DFT results

Within r2SCAN+D3(BJ), a sulfur dopant on an oxygen site (SO) (2-fold site) in Al₅N₃O₃ (space group Pmm2) (substituted fraction x = 1/12) is found to have an energy of substitution of 3.20 eV.
A cobalt dopant on a manganese site (CoMn) in Ni₅Mn₂Si (space group Pbam) (substituted fraction x = 1/8) was studied in PET-OMat-S (machine-learned potential), where its energy of substitution equals 0.65 eV.
Within OFR2, a manganese dopant on an iron site (MnFe) in AuFe₄Zr (space group F-43m) (substituted fraction x = 1/16) (remark: doubtful: it includes the strain energy of another functional's geometry) is found to have an energy of substitution of 0.19 eV.
A sodium dopant on a strontium site (NaSr) in ZnRuSr₂O₆ (space group C2/m) (substituted fraction x = 1/8) was studied in HSE (remark: doubtful: the cells may be in different spin or electronic states, so their differences needn't come from the stated change), where its energy of substitution equals 4.69 eV.